- decomposition of CHOH* into CH* + OH* on the Si-terminated (021) facet of TiSi2 in the C49 structure (cell axes a < c < b): RPBE//rev-vdW-DF2 (remark: not checked against measurements) reaction energy at infinite separation of the adsorbed species -2.16 eV
- layered hexagonal phase of GaN with a scandium cation fraction of 8.33%, constrained to stay flat, Ga44Sc4N48 SQS supercell, one configuration, coherent with wurtzite (0001) at -2% biaxial strain: GGA-PBEsol (remark: not checked against measurements) unit-cell dimension a 3.146 angstrom, cell length c 5.542 angstrom